Mg2PbS3 [No. 164], (11-20) surface plane, 9.5 Å film by DFT (r2SCAN) -> surface formation energy 0.72 J m-2
lead polonide [No. 225], (001) surface plane, 13.1 Å film by DFT (r2SCAN) -> electron affinity 3.57 eV
NbIrNi4 [F-43m], neutral Ir vacancy, 24-atom cell, from the pure elements by hybrid DFT (HSE06) (remark: doubtful: it includes the strain energy of another functional's geometry) -> formation enthalpy 2.69 eV
La2Pt3AgSn4 [No. 115], Bi on the Sn site (Bi(Sn)) (site 2 of 3), 1 in 16 by DFT (r2SCAN) -> lattice constant a 4.629 Å, unit-cell parameter c 10.84 Å, average distance from the impurity site to the 4 nearest atoms 2.771 Å, ΔV/V (per-atom volumes) 0.743 %
LaInOSe2 [No. 39], neutral missing La atom (v(La)), 30-atom cell by DFT (LDA) (remark: doubtful) -> total spin moment m_s of the cell 0.000 μ_B, highest spin magnetic moment among all atomic sites 0.000 μ_B
HfTiFeIr [F-43m], neutral Hf vacancy, 32-atom cell by PBEsol+DMFT -> maximum dynamically screened moment of a d shell in the paramagnetic state 0.876 μ_B, maximum instantaneous local moment of a d shell 1.861 μ_B
stannite-type copper cadmium tin selenide, Au on the Cu site (Au(Cu)), 1 in 10 by hybrid DFT (HSE06) -> computed width of the largest electronic gap close to E_F 0.613 eV, computed ε(lowest unoccupied) − ε(highest occupied) 0.613 eV [experiment: undoped Cu2CdSnSe4 (stannite, I-42m): band gap = 0.9 eV (298 K)]
Co2NiIr2Al5 [Cm] by DFT-PBEsol -> magnetic moment 0.09 μ_B/atom